First-principles data

HSE06 on r²SCAN geometries run on germanium (Ge) (Fd-3m, no. 227), undissociated screw dislocation with interstitial Cl at its core,, Burgers vector 1/2⟨110⟩, line along ⟨110⟩, core structure: glide set, reconstructed with a double period, one defect per 16.1 Å of line (remark: the same calculation in r2SCAN missed its lab check in Si; the clean core has a lower form, which was corrected for; an electronic state is unsure) finished: Eb to the dislocation (q = +1, Eb > 0 attractive) = 2.49 eV
dielectric-dependent r²SCAN hybrid on r²SCAN geometries run on gallium arsenide (GaAs) (F-43m, no. 216), Au_Ga substitutional defect at a 30° Shockley partial with As core, Burgers vector 1/6⟨112⟩, line along ⟨110⟩, glide plane (111), core structure: glide set, with its core atoms paired along the line, one defect per 16.0 Å of line (remark: the same calculation in r2SCAN missed its lab check in Si; includes the potential of a charged line, which depends on the cell) finished: Eb to the dislocation (q = -1, Eb > 0 attractive) = 1.12 eV